{"formula": "4H-SiC", "case": "cobalt atom occupying a silicon lattice site, 4H polytype, charge -1, spin 2, on the hexagonal site of Si, about Cs symmetry, nucleus: C with 3 Si at 1.84 to 1.86 Å and 1 Co at 1.98 Å, 1.98 Å from the atom with the most spin, mean of 3 alike", "xc": "DD-PBE0 on HSE06 geometries", "remark": "the ground state is unsure", "isotropic ¹³C hyperfine coupling a [MHz]": 7.70, "axial ¹³C hyperfine coupling b (A∥ = a + 2b) [MHz]": 4.14, "net spin on the atom (in its Voronoi cell) [electrons]": 0.193}